Calculated properties

When Na4Se5S (space group Cm) is calculated with LDA, the mean atomic volume is 22.6 Å^3/atom. When GeSnO4 (space group Cmmm) is calculated with r²SCAN, the mean atomic volume is 10.7 Å^3/atom.